DFT results

[r²SCAN] Ge:Mn (Fd-3m, [Mn] = 6.8×10²⁰ cm⁻³, 1.56% of Ge sites), periodic impurity array (q = 0), undoped r2SCAN latt. params., site sym. -43m (remark: not checked against measurements): mean nearest-neighbor distance of Mn = 2.456 Å, displacement of Mn from the lattice site = 0.00 Å, magnetic moment per dopant = 3.32 μB, mean nearest-neighbor distance of the replaced atom in the undoped host = 2.458 Å